DFT results

GGA-PBEsol gives CsLiTlBi (R3m) a lowest optical phonon frequency at Γ (imaginary shown as negative) of 46.73 cm-1.

vdW-DF-C09 predicts that the (0 0 1) surface of C4Ta2Ti3 (C2/m) (slab thickness = 6.5 Å) has a vacuum work function of 3.40 eV.

MACE-MPA-0 (machine-learned potential) gives Ti5NbCo6 (Immm) an atomic volume of 13.3 Å³/atom.

HSE predicts that CsRb3Pt2Bi4 (Amm2) has an E_form of -0.46 eV/atom.

HSE12+SOC gives the (100) surface of MgLaZn2In (I-4m2) (6.6 Å film) a vacuum work function of 3.63 eV.

optB88-vdW gives the (1 0 0) surface of Au8Sb (I4/mmm) (slab thickness = 8.9 Å) a vacuum work function of 5.27 eV.

r²SCAN predicts that the neutral V_Ni defect in Al3NiPtRh (P4mm) (24-site supercell) has an average DOS within approximately ±0.4 eV of the Fermi level of 0.361 states/eV per atom.

r2SCAN+D3(BJ) gives the Ta_Hf defect in HfTe2 (P6_3mc) (1-in-8 replacement) a unit cell dimension a of 3.921 Å, a unit-cell parameter c of 13.80 Å, a ⟨d_NN⟩ (dopant site, 6-fold coordination) of 2.826 Å and a change in average atomic volume of -2.076 %.

GGA-PBEsol predicts that CoIr4Ru4 (I4/mmm) has a bulk modulus K of 356 GPa.

r²SCAN predicts that the neutral V_Ni defect in Mo2NiRh (Pmmm) (32-site supercell) has an average DOS within approximately ±0.4 eV of the Fermi level of 0.735 states/eV per atom.

GGA-PBEsol gives BaCoO5Ta (C2/c) an E_form of -2.34 eV/atom.

HSE gives the neutral Vac_O defect (site 3 of 5) in Ca2MnO7V (Cm) (33-site supercell) an average nearest-neighbor outward relaxation at the defect site of -0.243 Å and a greatest distance moved by any host atom of 2.550 Å.

PET-OMat-S (machine-learned potential) gives Au3InSc2 (P-3m1) (remark: without LO-TO splitting) an ω_max(Γ) of 219 cm-1.

HISS gives the (0 1 0) surface of InO3Ta (C2/m) (slab thickness = 8.3 Å) an electron affinity (EA) of 2.64 eV.

RS-DDH predicts that CuS8Sc5 (F-43m) has a calculated largest E_g near the Fermi energy of 2.101 eV and a calculated gap between the highest occupied and lowest unoccupied levels of 2.101 eV.

r²SCAN predicts that the neutral Ag_V defect in AgCu2Se4V (P-42m) (32-site supercell) has an average nearest-neighbor outward relaxation at the defect site of 0.239 Å and a greatest distance moved by any host atom of 0.241 Å.

GGA-PBEsol predicts that Br4Cu2Zn (I-42m) (remark: without LO-TO splitting) has an ω_max(Γ) of 209 cm-1.

r²SCAN predicts that the (101) surface of Mo2Pd3 (I4/mmm) (8.1 Å film) has a surface energy γ of 2.44 J/m2.

r2SCAN+SOC predicts that AuSnZr6 (Pm-3) has an average DOS within approximately ±0.4 eV of the Fermi level of 0.797 states/eV per atom.

r2SCAN+rVV10 gives the (1 1 0) surface of ordered MgIn0.75Ga0.25 (P4/mmm) (slab thickness = 11.3 Å) a vacuum work function of 4.04 eV.

HSE gives the (10-10) surface of CuRuZn2 (R-3m) (slab thickness = 7.7 Å) a vacuum work function of 4.35 eV.

GGA-PBEsol predicts that LaPRh2Si (I4mm) has an average DOS within approximately ±0.4 eV of the Fermi level of 0.528 states/eV per atom.

LDA predicts that Br substituting for Se in a sheet of WMoS3Se (1 in 6) (remark: doubtful) has a vacuum work function of 4.09 eV.

r2SCAN+D3(BJ) gives AtNTh (P4/nmm) a unit cell dimension a of 4.135 Å and a unit-cell parameter c of 9.667 Å.

GGA-PBEsol predicts that a neutral O vacancy (site 5 of 7) in MgCd2Zn4O7 (Cm) (42-atom cell) has a calculated largest E_g near the Fermi energy of 0.715 eV and a calculated gap between the highest occupied and lowest unoccupied levels of 0.715 eV.

vdW-DF-cx predicts that the (10-10) surface of In3La3Rh2 (P-62m) (slab thickness = 6.6 Å) (remark: doubtful) has an average DOS within approximately ±0.2 eV of the Fermi level of 0.791 states/eV per atom.

GGA-PBEsol gives a neutral Sb vacancy (8-fold site) in RbMg4Sb3 (P4/mmm) (32-atom cell) an average nearest-neighbor outward relaxation at the defect site of -0.148 Å and a greatest distance moved by any host atom of 0.163 Å.

rev-vdW-DF2 gives a slab model of the (110) surface of IrSr2 (thickness ~8 Å, Pt replacing the outermost Ir atoms) (remark: doubtful) an average DOS within approximately ±0.2 eV of the Fermi level of 0.606 states/eV per atom.

PET-OMAD-S (machine-learned potential) gives ordered Li2BaAs1.5P0.5 (Amm2) an atomic volume of 20.9 Å³/atom.

r2SCAN+D3(BJ)-ATM predicts that the neutral V_Al defect (site 1 of 5) in ordered Ga0.5Al2.5N2P (P3m1) (36-site supercell) (remark: doubtful: the moment doesn't fit the electron count, so bands are partly filled on this k-mesh) has a net spin magnetic moment per cell of 1.24 μB and a maximum local spin moment of 0.267 μB.

CAM-B3LYP predicts that the Te_S defect (4-fold site) in MgS8V4 (F-43m) (1-in-32 replacement) has a calculated largest E_g near the Fermi energy of 3.163 eV, a calculated gap between the highest occupied and lowest unoccupied levels of 3.163 eV, a net spin magnetic moment per cell of 24 μB and a maximum local spin moment of 1.838 μB.

r²SCAN gives the neutral V_Nb defect in Na3NbS2Se2 (Fmm2) (32 atoms per supercell, pure elements as reference) an E_form of 4.89 eV.